Calculated properties

Compound & System & Functional & Remark & Result \\
\hline
substrate-free ZrO2 film with a thickness of 4 cation layers, cut parallel to the (001) plane of the polar Pca21 crystal & polar axis along c, 1×2 supercell, 1 O²⁻ transferred from the negative to the positive surface per 53 Å² & r²SCAN+rVV10 & not checked against measurements; it may have no barrier to the lower form; only metastable & avg. bond length (cation layer no. 1 from the +P surface) 2.046 Å; avg. bond length (cation layer no. 2 from the +P surface) 2.146 Å; avg. bond length (cation layer no. 3 from the +P surface) 2.157 Å; avg. bond length (cation layer no. 4 from the +P surface) 2.083 Å \\
a free-standing (100) film of 6 cation layers cut from antipolar orthorhombic (Pbca) HfO2 & indexed on a 10.0 × 5.2 × 5.0 Å cell, at -1.5% biaxial strain, bare & r²SCAN+rVV10 & not checked against measurements & mean nearest-neighbor cation–anion distance in cation layer 1 from the face with higher E_vac 2.061 Å; mean nearest-neighbor cation–anion distance in cation layer 2 from the face with higher E_vac 2.093 Å; mean nearest-neighbor cation–anion distance in cation layer 3 from the face with higher E_vac 2.121 Å; mean nearest-neighbor cation–anion distance in cation layer 4 from the face with higher E_vac 2.123 Å; mean nearest-neighbor cation–anion distance in cation layer 5 from the face with higher E_vac 2.117 Å; mean nearest-neighbor cation–anion distance in cation layer 6 from the face with higher E_vac 2.075 Å \\
substrate-free Hf0.5Zr0.5O2 film 8 cation layers thick, cut parallel to the (112) plane of the tetragonal P42/nmc crystal & indexed with a = 3.6 Å, b = 3.6 Å, c = 5.2 Å, alternating Hf/Zr planes, (1×2) surface cell, unpassivated & r²SCAN+rVV10 & not checked against measurements; the film left that phase as it relaxed, and what it became depends on the search & layer-averaged bond length for cation layer 1 (layer 1 outermost, both faces averaged) 2.068 Å; layer-averaged bond length for cation layer 2 (layer 1 outermost, both faces averaged) 2.131 Å; layer-averaged bond length for cation layer 3 (layer 1 outermost, both faces averaged) 2.134 Å; layer-averaged bond length for cation layer 4 (layer 1 outermost, both faces averaged) 2.138 Å \\